Simulation summary

We ran ωB97X-D3(BJ) on gaseous SiF2(NH3) (name: amminedifluorosilicon) and found that its Hirshfeld charge q(Si) is 0.18 e, its Hirshfeld charge q(F) per atom is -0.25 e and its Hirshfeld charge of the ammine ligand is 0.32 e.

When gaseous SiEt(NMe2)3⁺ (doublet, cation of: tris(dimethylamino)(ethyl)silane) is calculated with ωB97X-D3(BJ), the Hirshfeld charge q(Si) is 0.48 e, the Hirshfeld charge of the ethyl ligand is 0.01 e, the lowest Hirshfeld charge on a single dimethylamido ligand is 0.01 e, the maximum dimethylamido ligand charge (Hirshfeld) is 0.28 e, the spin population (Hirshfeld) of the silicon atom is 0.01 and the net Hirshfeld spin population (α − β) on CH2CH3 is 0.00.

When gaseous SiH(NHtBu)2 (name: bis(tert-butylamido)hydridosilicon) is calculated with ωB97X-D3(BJ), the Hirshfeld charge q(Si) is 0.24 e, the Hirshfeld atomic charge of the terminal H on the Si centre is -0.09 e, the least positive Hirshfeld charge on one tert-butylamido ligand is -0.10 e, the most positive Hirshfeld charge on one tert-butylamido ligand is -0.06 e, the spin population (Hirshfeld) of the silicon atom is 0.68 and the Hirshfeld Nα − Nβ for the terminal H on the central Si is 0.07.

When gaseous SiMe(OEt)3⁺ (doublet, cation of: triethoxy(methyl)silane) is calculated with ωB97X-D3(BJ), the Hirshfeld charge q(Si) is 0.57 e, the total Hirshfeld charge of the methyl group is 0.04 e, the least positive Hirshfeld charge on one ethoxo ligand is -0.02 e, the most positive Hirshfeld charge on one ethoxo ligand is 0.43 e, the spin population (Hirshfeld) of the silicon atom is 0.01 and the methyl Hirshfeld spin population is 0.00.

When gaseous SiEt2Cl⁻ (singlet, anion of: chlorodiethylsilicon) is calculated with ωB97X-D3(BJ), the Hirshfeld charge q(Si) is -0.09 e, the Hirshfeld charge on each ethyl group is -0.29 e and the Hirshfeld charge q(Cl) is -0.33 e.

When gaseous SiH2(AsH3) (name: (arsine)dihydridosilicon) is calculated with ωB97X-D3(BJ), the Hirshfeld charge q(Si) is -0.08 e, the Hirshfeld charge on each terminal H atom bonded to the central Si is -0.10 e and the Hirshfeld charge on the arsine ligand is 0.29 e.

We ran ωB97X-D3(BJ) on gaseous SiH2(NH2)⁻ (singlet, anion of: amidodihydridosilicon) and found that its Hirshfeld charge q(Si) is -0.35 e, its minimum q_Hirshfeld among terminal H ligands of the central Si atom is -0.19 e, its most positive Hirshfeld partial charge on a single terminal H at the Si centre is -0.17 e and its Hirshfeld group charge q(NH2) of the amido ligand is -0.29 e.

We ran ωB97X-D3(BJ) on gaseous SiFI⁺ (doublet, cation of: fluoroiodosilylene) and found that its Hirshfeld charge q(Si) is 0.73 e, its Hirshfeld charge q(F) is -0.09 e, its Hirshfeld charge q(I) is 0.36 e, its spin population (Hirshfeld) of the silicon atom is 0.62, its spin population (Hirshfeld) of the fluorine atom is 0.07 and its spin population (Hirshfeld) of the iodine atom is 0.31.

When gaseous SiH3⁻ (singlet, anion of: silyl radical) is calculated with ωB97X-D3(BJ), the Hirshfeld charge q(Si) is -0.49 e and the Hirshfeld charge q(H) per atom is -0.17 e.

We ran ωB97X-D3(BJ) on gaseous SiCl(OEt)⁺ (doublet, cation of: chloro(ethoxo)silicon) and found that its Hirshfeld charge q(Si) is 0.73 e, its Hirshfeld charge q(Cl) is 0.11 e, its Hirshfeld partial charge of the ethoxo group is 0.16 e, its spin population (Hirshfeld) of the silicon atom is 0.68, its spin population (Hirshfeld) of the chlorine atom is 0.16 and its Hirshfeld spin population on the ethoxy ligand is 0.16.

We ran ωB97X-D3(BJ) on gaseous SiF2(OH) (name: difluoro(hydroxo)silicon) and found that its Hirshfeld charge q(Si) is 0.50 e, its Hirshfeld charge q(F) per atom is -0.19 e, its Hirshfeld charge on the OH ligand is -0.11 e, its spin population (Hirshfeld) of the silicon atom is 0.76, its per-atom F Hirshfeld spin population is 0.07 and its Hirshfeld Nα − Nβ for the hydroxo ligand is 0.11.

We ran ωB97X-D3(BJ) on gaseous Si(nBu)F2⁻ (singlet, anion of: butyldifluorosilicon) and found that its Hirshfeld charge q(Si) is -0.07 e, its Hirshfeld charge on the butyl ligand is -0.34 e and its Hirshfeld charge q(F) per atom is -0.29 e.

We ran ωB97X-D3(BJ) on gaseous SiF(OH)2 (name: fluorodihydroxosilicon) and found that its Hirshfeld charge q(Si) is 0.45 e, its Hirshfeld charge q(F) is -0.20 e, its Hirshfeld q(OH) per ligand is -0.13 e, its spin population (Hirshfeld) of the silicon atom is 0.73, its spin population (Hirshfeld) of the fluorine atom is 0.07 and its net Hirshfeld spin on each coordinated OH group is 0.11.

When gaseous SiCl2(OtBu)⁺ (singlet, cation of: (tert-butoxo)dichlorosilicon) is calculated with ωB97X-D3(BJ), the Hirshfeld charge q(Si) is 0.67 e, the Hirshfeld charge q(Cl) per atom is 0.08 e and the Hirshfeld (stockholder) charge of the t-butoxy moiety is 0.16 e.

When gaseous SiH2Me2⁺ (doublet, cation of: dimethylsilane) is calculated with ωB97X-D3(BJ), the Hirshfeld charge q(Si) is 0.56 e, the Hirshfeld charge on each terminal H atom bonded to the central Si is -0.01 e, the least positive Hirshfeld charge on one methyl ligand is 0.09 e, the most positive Hirshfeld ligand charge q(CH3) is 0.37 e, the spin population (Hirshfeld) of the silicon atom is 0.23 and the Hirshfeld spin population on each terminal H atom bonded to the central Si is 0.02.

We ran ωB97X-D3(BJ) on gaseous SiMe⁻ (triplet, anion of: methylsilicon) and found that its Hirshfeld charge q(Si) is -0.67 e, its total Hirshfeld charge of the methyl group is -0.33 e, its spin population (Hirshfeld) of the silicon atom is 1.80 and its methyl Hirshfeld spin population is 0.20.

When gaseous SiCl4(NHMe2) (name: tetrachloro(dimethylamine)silicon) is calculated with ωB97X-D3(BJ), the Hirshfeld charge q(Si) is 0.32 e, the lowest Hirshfeld partial charge on any Cl atom is -0.20 e, the maximum Hirshfeld partial charge among the Cl atoms is -0.12 e and the Hirshfeld charge on the dimethylamine ligand is 0.25 e.

We ran ωB97X-D3(BJ) on gaseous SiHFCl (name: chlorofluorosilyl radical) and found that its Hirshfeld charge q(Si) is 0.36 e, its Hirshfeld charge q(H) is -0.05 e, its Hirshfeld charge q(F) is -0.20 e, its Hirshfeld charge q(Cl) is -0.11 e, its spin population (Hirshfeld) of the silicon atom is 0.74 and its spin population (Hirshfeld) of the hydrogen atom is 0.09.

We ran ωB97X-D3(BJ) on gaseous SiH3(OPh) (name: (phenoxy)silane) and found that its Hirshfeld charge q(Si) is 0.39 e, its Hirshfeld charge on each terminal H atom bonded to the central Si is -0.08 e and its Hirshfeld charge on the phenoxo ligand is -0.17 e.

When gaseous SiCl2(C2H4)⁺ (doublet, cation of: dichloro(ethylene)silicon) is calculated with ωB97X-D3(BJ), the Hirshfeld charge q(Si) is 0.52 e, the Hirshfeld charge q(Cl) per atom is 0.07 e, the net charge on the bound ethylene molecule from Hirshfeld population analysis is 0.34 e, the spin population (Hirshfeld) of the silicon atom is 0.28, the per-atom Cl Hirshfeld spin population is 0.05 and the Hirshfeld spin population on the ethylene ligand is 0.61.

We ran ωB97X-D3(BJ) on gaseous SiClBr (name: bromochlorosilylene) and found that its Hirshfeld charge q(Si) is 0.25 e, its Hirshfeld charge q(Cl) is -0.13 e and its Hirshfeld charge q(Br) is -0.12 e.

We ran ωB97X-D3(BJ) on gaseous SiBr(OMe)2 (name: bromodimethoxosilicon) and found that its Hirshfeld charge q(Si) is 0.38 e, its Hirshfeld charge q(Br) is -0.13 e, its net Hirshfeld charge per methoxo group is -0.13 e, its spin population (Hirshfeld) of the silicon atom is 0.66, its spin population (Hirshfeld) of the bromine atom is 0.15 and its integrated Hirshfeld spin density on each methoxo ligand is 0.1.

When gaseous SiFClI2 (name: chlorofluorodiiodosilane) is calculated with ωB97X-D3(BJ), the Hirshfeld charge q(Si) is 0.32 e, the Hirshfeld charge q(F) is -0.18 e, the Hirshfeld charge q(Cl) is -0.09 e and the Hirshfeld charge q(I) per atom is -0.03 e.

We ran ωB97X-D3(BJ) on gaseous SiH2(NMe2)2⁺ (doublet, cation of: bis(dimethylamino)silane) and found that its Hirshfeld charge q(Si) is 0.49 e, its Hirshfeld charge on each terminal H atom bonded to the central Si is -0.04 e, its stockholder (Hirshfeld) charge on each dimethylamido ligand is 0.29 e, its spin population (Hirshfeld) of the silicon atom is 0.02, its Hirshfeld spin population on each terminal H atom bonded to the central Si is 0 and its ρ_spin(Hirshfeld) per NMe₂ ligand is 0.48.

When gaseous Si(SH)4⁻ (doublet, anion of: tetrakis(sulfanyl)silane) is calculated with ωB97X-D3(BJ), the Hirshfeld charge q(Si) is 0.06 e, the least positive Hirshfeld charge on one sulfanyl ligand is -0.30 e, the most positive Hirshfeld charge on one sulfanyl ligand is -0.22 e, the spin population (Hirshfeld) of the silicon atom is 0.47, the lowest Hirshfeld spin population on one sulfanyl ligand is 0.04 and the highest Hirshfeld spin population on one sulfanyl ligand is 0.22.

We ran ωB97X-D3(BJ) on gaseous SiH2(OEt)⁻ (singlet, anion of: ethoxodihydridosilicon) and found that its Hirshfeld charge q(Si) is -0.27 e, its Hirshfeld charge on each terminal H atom bonded to the central Si is -0.17 e and its Hirshfeld partial charge of the ethoxo group is -0.38 e.

We ran ωB97X-D3(BJ) on gaseous SiH2(PH3)⁺ (doublet, cation of: dihydrido(phosphine)silicon) and found that its Hirshfeld charge q(Si) is 0.40 e, its Hirshfeld charge on each terminal H atom bonded to the central Si is -0.01 e, its sum of Hirshfeld atomic charges over the phosphine ligand is 0.61 e, its spin population (Hirshfeld) of the silicon atom is 0.79, its Hirshfeld spin population on each terminal H atom bonded to the central Si is 0.04 and its spin population on the PH3 fragment from Hirshfeld analysis is 0.12.

We ran ωB97X-D3(BJ) on gaseous SiMe2(OMe)2 (name: dimethoxydimethylsilane) and found that its Hirshfeld charge q(Si) is 0.47 e, its charge per CH3 ligand (Hirshfeld) is -0.08 e and its net Hirshfeld charge per methoxo group is -0.16 e.

We ran ωB97X-D3(BJ) on gaseous SiF2(NHMe)⁺ (singlet, cation of: difluoro(methylamido)silicon) and found that its Hirshfeld charge q(Si) is 0.94 e, its Hirshfeld charge q(F) per atom is -0.09 e and its Hirshfeld charge on the methylamido ligand is 0.24 e.

We ran ωB97X-D3(BJ) on gaseous SiF2ClBr⁻ (doublet, anion of: bromochlorodifluorosilane) and found that its Hirshfeld charge q(Si) is 0.23 e, its Hirshfeld charge q(F) per atom is -0.25 e, its Hirshfeld charge q(Cl) is -0.34 e, its Hirshfeld charge q(Br) is -0.40 e, its spin population (Hirshfeld) of the silicon atom is 0.54 and its per-atom F Hirshfeld spin population is 0.03.

When gaseous Si(iPr)F2⁺ (singlet, cation of: difluoro(isopropyl)silicon) is calculated with ωB97X-D3(BJ), the Hirshfeld charge q(Si) is 0.90 e, the Hirshfeld charge on the isopropyl group is 0.30 e and the Hirshfeld charge q(F) per atom is -0.10 e.

When gaseous SiF3(NH2)⁻ (doublet, anion of: aminotrifluorosilane) is calculated with ωB97X-D3(BJ) (remark: the ion is at best metastable), the Hirshfeld charge q(Si) is 0.15 e, the lowest Hirshfeld partial charge on any F atom is -0.32 e, the maximum Hirshfeld partial charge among the F atoms is -0.28 e, the Hirshfeld group charge q(NH2) of the amido ligand is -0.23 e, the spin population (Hirshfeld) of the silicon atom is 0.71 and the lowest integrated spin density on a single F atom (Hirshfeld partitioning) is 0.03.